Crystal & Symmetry & System & Theory & Remark & Result \\
\hline
SO2 & P212121 & [001]–[010] shear strain: +4.5% & r2SCAN+D3(BJ) & - & elastic strain energy 0.989 meV per atom; stress in shear 0.406 GPa \\
cubic BAs & - & uniaxial ε_[110] = +1.6%, ε⊥ = 0 & PET-OMat-S (machine-learned potential) & - & elastic strain energy 3.006 meV per atom; uniaxial stress σ (positive in tension) 4.351 GPa \\
B6Sb5P & P31m & [11-20]–[0001] shear strain: +3% & DFT-PBEsol & - & elastic strain energy 3.684 meV per atom; stress in shear 2.375 GPa \\
D019 Ni3Sn & - & (0001) in-plane biaxial strain of -0.8% & PET-OMAD-S (machine-learned potential) & - & elastic strain energy 1.552 meV per atom; mean in-plane stress σ∥ (positive = tensile) -2.599 GPa \\
GaO & Immm & +4.5% biaxial strain in the (001) plane & GFN1-xTB (tight binding) & doubtful: it relaxed to a cell whose proportions differ from the given one's by over 8% & elastic strain energy 27.87 meV per atom; mean in-plane stress σ∥ (positive = tensile) 6.512 GPa \\
Sn3GeS2Se6 & P3m1 & (0001) in-plane biaxial strain of +1.6% & MACE-MPA-0+D3(BJ) (machine-learned potential) & - & elastic strain energy 4.458 meV per atom; mean in-plane stress σ∥ (positive = tensile) 1.793 GPa \\
ScInGaN3 & P3m1 & uniaxial ε_[0001] = +1.5%, ε⊥ = 0 & DFT (r2SCAN) & - & elastic strain energy 3.081 meV per atom; uniaxial stress σ (positive in tension) 6.185 GPa \\
alpha-PbO2-type GeO2 & - & [010]–[100] shear strain: +4.5% & PET-MAD-S 1.6 (machine-learned potential) & - & elastic strain energy 9.934 meV per atom; stress in shear 7.699 GPa \\
CdSiN2 & I-42d & (001) in-plane biaxial strain of -0.75% & PET-OMAD-S (machine-learned potential) & - & elastic strain energy 0.860 meV per atom; mean in-plane stress σ∥ (positive = tensile) -1.574 GPa \\
Ruddlesden–Popper Sr3Ti2O7 & I4/mmm & (001) in-plane biaxial strain of -0.8% & rigid-ion Morse (force field) & - & elastic strain energy 1.132 meV per atom; mean in-plane stress σ∥ (positive = tensile) -1.768 GPa \\
wurtzite-derived Mg2PN3 & - & uniaxial ε_[001] = +1%, ε⊥ = 0 & SCAN+rVV10 & - & elastic strain energy 0.570 meV per atom; uniaxial stress σ (positive in tension) 2.124 GPa \\
antifluorite Ca2Sn & - & +1% uniaxial deformation along [001] & TM & - & elastic strain energy 0.587 meV per atom; uniaxial stress σ (positive in tension) 0.636 GPa \\
fluorite-type BaF2 & - & (110) in-plane biaxial strain of -1.6% & PET-OMat-S (machine-learned potential) & - & elastic strain energy 3.097 meV per atom; mean in-plane stress σ∥ (positive = tensile) -1.542 GPa \\
Sb2S2Se & R-3m & (0001) in-plane biaxial strain of -0.75% & optB86b-vdW & doubtful & elastic strain energy 0.913 meV per atom \\
ordered Mg0.5Cd0.5S & R3m & (0001) in-plane biaxial strain of -0.75% & DFT (r2SCAN) & - & elastic strain energy 1.010 meV per atom; mean in-plane stress σ∥ (positive = tensile) -0.792 GPa \\
TiCr5 & C2/m & (010) in-plane biaxial strain of -0.8% & MACE-MPA-0 (machine-learned potential) & - & elastic strain energy 1.359 meV per atom; mean in-plane stress σ∥ (positive = tensile) -2.219 GPa \\
HfPtS4 & P-3m1 & (0001) in-plane biaxial strain of -1% & SevenNet-0+D3(BJ) (machine-learned potential) & - & elastic strain energy 1.824 meV per atom; mean in-plane stress σ∥ (positive = tensile) -1.514 GPa \\
AgGaTe2 & I-42d & -0.75% uniaxial strain along [110] & MACE-MPA-0 (machine-learned potential) & - & elastic strain energy 0.221 meV per atom; uniaxial stress σ (positive in tension) -0.297 GPa \\
Ac2Lu2Te5S & Cm & (010) plane strained biaxially by -2.4%, remaining dimensions unchanged & DFT-PBEsol & - & elastic strain energy 14.53 meV per atom; mean in-plane stress σ∥ (positive = tensile) -3.274 GPa \\
Au & Fm-3m & +1.5% uniaxial deformation along [111] & PET-OMat-S (machine-learned potential) & - & elastic strain energy 0.249 meV per atom; uniaxial stress σ (positive in tension) 0.318 GPa \\
Ca3Al2Te6 & R3 & (0001) in-plane biaxial strain of -3% & PBEsol+D3 & - & elastic strain energy 12.36 meV per atom; mean in-plane stress σ∥ (positive = tensile) -1.858 GPa \\
ZrTiSnSe6 & P3m1 & +1.5% uniaxial strain along [0001], other dimensions held & rVV10 & - & elastic strain energy 0.604 meV per atom; uniaxial stress σ (positive in tension) 0.522 GPa \\
CaSbO2Cl & P21/m & (001) in-plane biaxial strain of -1% & PET-MAD-S 1.6 (machine-learned potential) & - & elastic strain energy 1.054 meV per atom; mean in-plane stress σ∥ (positive = tensile) -0.885 GPa \\
Sr2Li2CoO2S2 & I4/mmm & +1.5% uniaxial deformation along [001] & MACE-MPA-0 (machine-learned potential) & doubtful: it relaxed to a cell whose proportions differ from the given one's by over 8% & elastic strain energy 1.000 meV per atom; uniaxial stress σ (positive in tension) 1.321 GPa \\